DFT results

Within LAK + Landauer transport, the Mg impurity in the coherent twin boundary (Σ3 [1-10](111) symmetric tilt) of FCC Ir (Ir-site substitution, solute areal density 3.12 nm⁻²) (remark: the same calculation in r2SCAN missed its lab check on pure metals' clean boundaries; may not be converged) is found to have an increase in resistance-area product over the clean boundary of 0.296 fΩ m², a specific resistance of 0.395 fΩ m², a mean probability of electron backscattering at the interface of 42.3 % and a Landauer conductance per unit area of 1.071 ×10¹⁵ S/m².
Within LDA + Landauer transport, Co_Sc at the Σ11 (113)[1-10] STGB in L1₂ Al3Sc (solute concentration per unit boundary area: 1.81 nm⁻²) (remark: the same calculation in r2SCAN missed its lab check on pure metals' clean boundaries; the functionals differ widely on the added resistance; what a magnetic solute adds depends strongly on the functional; the functionals differ on the solute's moment; may not be converged; its magnetic state is unsure) is found to have an increase in resistance-area product over the clean boundary of 0.11 fΩ m², a specific resistance of 1.83 fΩ m², a mean probability of electron backscattering at the interface of 51.2 % and a Landauer conductance per unit area of 0.2800 ×10¹⁵ S/m².
the Mg-doped Σ7 (321)[-111] symmetric tilt grain boundary of fcc Rh (Rh-site substitution, solute areal density 1.23 nm⁻²) was studied in LAK + Landauer transport (remark: the same calculation in r2SCAN missed its lab check on pure metals' clean boundaries; may not be converged), where its increase in resistance-area product over the clean boundary equals 0.032 fΩ m², its specific resistance equals 0.526 fΩ m², its mean probability of electron backscattering at the interface equals 55.1 % and its Landauer conductance per unit area equals 1.046 ×10¹⁵ S/m².
Within r2SCAN + Landauer transport, the N-decorated Σ7(321)/[-111] STGB in bcc-W (interstitial site, solute coverage 2.66 atoms/nm²) (remark: this method missed its lab check on pure metals' clean boundaries; may not be converged) is found to have an increase in resistance-area product over the clean boundary of 0.25 fΩ m², a specific resistance of 1.42 fΩ m², a mean probability of electron backscattering at the interface of 54.1 % and a Landauer conductance per unit area of 0.3802 ×10¹⁵ S/m².
a Σ5 (001) twist bicrystal of bcc Mo with Ni at the interface (Mo-site substitution, solute areal density 1.01 nm⁻²) was studied in r2SCAN + Landauer transport (remark: this method missed its lab check on pure metals' clean boundaries; may not be converged), where its increase in resistance-area product over the clean boundary equals -0.010 fΩ m², its specific resistance equals 1.11 fΩ m², its mean probability of electron backscattering at the interface equals 57.8 % and its Landauer conductance per unit area equals 0.5219 ×10¹⁵ S/m².
the C54 TiSi2 (131) twin boundary with Ni substituting for Ti (1.37 solute atoms per nm², with a the shortest axis and c the longest) was studied in LAK + Landauer transport (remark: the same calculation in r2SCAN missed its lab check on pure metals' clean boundaries; may not be converged), where its increase in resistance-area product over the clean boundary equals 0.17 fΩ m², its specific resistance equals 2.08 fΩ m², its mean probability of electron backscattering at the interface equals 56.7 % and its Landauer conductance per unit area equals 0.2722 ×10¹⁵ S/m².
Within r2SCAN + Landauer transport, the Mo_Ni defect at the Σ9 (221)[1-10] symmetric tilt GB in CsCl-type NiAl (solute concentration per unit boundary area: 4.06 nm⁻²) (remark: this method missed its lab check on pure metals' clean boundaries; a lower structure may exist; may not be converged) is found to have an increase in resistance-area product over the clean boundary of 0.28 fΩ m², a specific resistance of 1.40 fΩ m², a mean probability of electron backscattering at the interface of 59.7 % and a Landauer conductance per unit area of 0.4267 ×10¹⁵ S/m².
N solute at the Σ17(410)[001] STGB in fcc Cu (interstitial site, solute coverage 3.79 atoms/nm²) was studied in r2SCAN + Landauer transport (remark: this method missed its lab check on pure metals' clean boundaries; may not be converged), where its increase in resistance-area product over the clean boundary equals 0.523 fΩ m², its specific resistance equals 0.652 fΩ m², its mean probability of electron backscattering at the interface equals 42.6 % and its Landauer conductance per unit area equals 0.6532 ×10¹⁵ S/m².
Ru substituting for Si at the (101) twin boundary in MnP-type NiSi (0.99 solute atoms per nm²) was studied in PBEsol + Landauer transport (remark: the same calculation in r2SCAN missed its lab check on pure metals' clean boundaries; a lower structure may exist; may not be converged), where its increase in resistance-area product over the clean boundary equals 0.69 fΩ m², its specific resistance equals 2.30 fΩ m², its mean probability of electron backscattering at the interface equals 59.2 % and its Landauer conductance per unit area equals 0.2578 ×10¹⁵ S/m².
Zn at the Σ11 (113)[1-10] symmetric tilt grain boundary in fcc Al (substituting for Al, 1.08 solute atoms per nm²) was studied in r2SCAN + Landauer transport (remark: this method missed its lab check on pure metals' clean boundaries; may not be converged), where its increase in resistance-area product over the clean boundary equals 0.009 fΩ m², its specific resistance equals 0.356 fΩ m², its mean probability of electron backscattering at the interface equals 33.8 % and its Landauer conductance per unit area equals 0.9500 ×10¹⁵ S/m².
Within PBEsol + Landauer transport, Cl solute at the (11-23)[1-100] STGB in hcp Ru (Ru-site substitution, solute areal density 1.21 nm⁻²) (remark: the same calculation in r2SCAN missed its lab check on pure metals' clean boundaries; may not be converged) is found to have an increase in resistance-area product over the clean boundary of 0.027 fΩ m², a specific resistance of 0.675 fΩ m², a mean probability of electron backscattering at the interface of 53.9 % and a Landauer conductance per unit area of 0.7979 ×10¹⁵ S/m².
Within PBEsol + Landauer transport, Mn-for-Co substitution at the Σ9 (221)[1-10] STGB of fluorite-structured CoSi2 (solute concentration per unit boundary area: 2.36 nm⁻²) (remark: the same calculation in r2SCAN missed its lab check on pure metals' clean boundaries; a lower, rearranged form isn't counted; what a magnetic solute adds depends strongly on the functional; the functionals differ on the solute's moment; may not be converged) is found to have an increase in resistance-area product over the clean boundary of -0.28 fΩ m², a specific resistance of 1.61 fΩ m², a mean probability of electron backscattering at the interface of 56.9 % and a Landauer conductance per unit area of 0.3533 ×10¹⁵ S/m².
Within r2SCAN + Landauer transport, molybdenum replacing aluminum at a Σ5 (210)[001] symmetrical tilt boundary in CsCl-structured RuAl (solute concentration per unit boundary area: 0.84 nm⁻²) (remark: this method missed its lab check on pure metals' clean boundaries; the solute hardly binds there; the solute's site lies off the boundary plane; may not be converged) is found to have an increase in resistance-area product over the clean boundary of 0.13 fΩ m², a specific resistance of 1.94 fΩ m², a mean probability of electron backscattering at the interface of 72.2 % and a Landauer conductance per unit area of 0.3720 ×10¹⁵ S/m².
Ti substituting for Cu at the Σ5 (310)[001] symmetric tilt grain boundary in θ-CuAl2 (1.1 solute atoms per nm²) was studied in PBEsol + Landauer transport (remark: the same calculation in r2SCAN missed its lab check on pure metals' clean boundaries; may include another fault beside the boundary; a lower, rearranged form isn't counted; may not be converged), where its increase in resistance-area product over the clean boundary equals 0.268 fΩ m², its specific resistance equals 0.715 fΩ m², its mean probability of electron backscattering at the interface equals 40.6 % and its Landauer conductance per unit area equals 0.5681 ×10¹⁵ S/m².